(101̄1) SrAgP surface (P6₃/mmc), terminated by a half-occupied layer of Sr over Ag, from the bulk band edges / DFT-HSE06 / E_vac − E_CBM 1.5 eV
(001) trirutile NiSb₂O₆ surface, terminated by a half-occupied layer of NiO₂ over SbO₂, from the bulk band edges / r²SCAN+U / E_vac − E_CBM 5.4 eV
(110) Ba₂CePtO₆ surface (Fm3̄m), terminated by 2 O over Ba₂CePtO₂, from the bulk band edges / DFT-r2SCAN / E_vac − E_CBM 4.2 eV
Li3SrMnN3 (R-3), (0001) surface, ending in 3 Li over 3 N, from the bulk band edges / DFT-r2SCAN / E_vac − E_CBM 1.1 eV